* Cu(111) (clean surface), surface Cu atom (bonded to 9 Cu, and to W of the adsorbate; 0.2 Å below the adsorbate-free surface's top heavy atom) beside intact adsorbed WCl5, coverage = 1.14/nm2: r2SCAN ΔSCF on r2SCAN+rVV10 geometries (remark: its lab check passed, but had no case like this; may be in another magnetic state) EB(Cu 2p3/2) (EF = 0, calibrated to one experimental line) 932.26 eV, EB(Cu 2p3/2) − EB(substrate Cu 2p3/2) -0.55 eV, Cu 2p3/2 initial-state shift vs. the substrate line 0.39 eV, final-state component of the Cu 2p3/2 CLS (referenced to the substrate line) -0.94 eV